r2SCAN meta-GGA predicts that Au4BaNa in F-43m has a formation energy of -0.51 eV/atom.